DFT results

| crystal | theory | remark | radius of the largest interstitial hole, to the nearest nucleus [Å] |
|---|---|---|---|
| Σ3 (110) twist grain boundary in diamond-cubic Si | DFT-r2SCAN | - | 2.67 |
| asymmetric 50.1° grain boundary (2 -3 0)/(-2 8 -7) (Σ39) in CsCl-type IrAl | DFT-r2SCAN | - | 2.14 |
| Σ5 (790)/(11 -3 0)[001] asymmetric tilt grain boundary in bcc Ta | DFT-r2SCAN | - | 2.31 |
| [010]-axis (401) symmetric tilt GB in rutile-structured TiO2 | DFT-r2SCAN | may depend on the cell's size; a lower structure may exist; the boundary is a wide layer | 2.37 |